Computed values

| Crystal | Space group | Case | experimental value | Theory | Remark | Result |
|---|---|---|---|---|---|---|
| YOI | Pmmn | - | - | HSE06+D3 | - | lowest zone-center optical phonon frequency (negative if imaginary) 16.56 1/cm |
| Mo4WRu | P4/mmm | - | - | MACE-MPA-0 (machine-learned potential) | - | lowest zone-center optical phonon frequency (negative if imaginary) 79.20 1/cm |
| Ir<sub>5</sub>Si | Cmmm | - | - | GGA-PBEsol | - | lowest zone-center optical phonon frequency (negative if imaginary) 84.84 1/cm |
| MoHf<sub>2</sub>SiC<sub>4</sub> | P3m1 | [1-100] axis strained uniaxially by +1.5% | - | GGA-PBEsol | doubtful: the cells may differ in a second way, such as a distortion that only some of them made, so their differences needn't come from the stated change | lowest zone-center optical phonon frequency (negative if imaginary) 29.41 1/cm |
| Ta<sub>2</sub>Se<sub>3</sub> | P2<sub>1</sub>/m | -1% equibiaxial strain in (010) | - | r2SCAN meta-GGA | - | lowest zone-center optical phonon frequency (negative if imaginary) 70.85 1/cm |
| Sb<sub>2</sub>Se<sub>2</sub>Te | R3m | [0001] axis strained uniaxially by -1% | - | DFT-LDA | - | lowest zone-center optical phonon frequency (negative if imaginary) 54.38 1/cm |
| Al<sub>2</sub>InAsSb<sub>2</sub> | P3m1 | - | - | r2SCAN meta-GGA | - | lowest zone-center optical phonon frequency (negative if imaginary) 39.91 1/cm |
| PdSrSb | P-6m2 | - | - | r2SCAN meta-GGA | - | lowest zone-center optical phonon frequency (negative if imaginary) 88.90 1/cm |
| zincblende MgSe | - | +3% equibiaxial strain in (001) | unstrained MgSe (phase not stated): refractive index 2.42 (at 589 nm); unstrained MgSe (rock-salt, Fm-3m): electronic permittivity 5.95 | GGA-PBEsol | - | lowest zone-center optical phonon frequency (negative if imaginary) 253.1 1/cm; one-third of the trace of the high-frequency dielectric tensor 4.793; direction-averaged n(0) 2.189; birefringence n<sub>∥</sub> − n<sub>⊥</sub> relative to the optic axis -0.011 |
| Be<sub>3</sub>HgS<sub>2</sub>Se<sub>2</sub> | Pmm2 | -0.8% equibiaxial strain in (001) | - | r2SCAN meta-GGA | - | lowest zone-center optical phonon frequency (negative if imaginary) 26.42 1/cm; one-third of the trace of the high-frequency dielectric tensor 6.326; direction-averaged n(0) 2.515 |
| BaSr3Zn4In4 | Pm | - | - | PET-OMat-S (machine-learned potential) | - | lowest zone-center optical phonon frequency (negative if imaginary) 41.51 1/cm |
| AgPdMg<sub>2</sub> | P4/mmm | - | - | GGA-PBEsol | - | lowest zone-center optical phonon frequency (negative if imaginary) 101.2 1/cm |